compound	symmetry	method	ρ_calc [g/cc]	formation energy with respect to competing phases [meV/atom]	E_coh per atom [eV/atom]	experimental value
hexagonal LiIO₃	No. 173	r2SCAN	4.52	-66	3.27	density 4.502 g/cm³ (305 K)
orthorhombic RbAu	No. 63	r2SCAN+rVV10	6.78	-4	2.58	RbAu (CsCl type, Pm-3m): density 6.78 g/cm³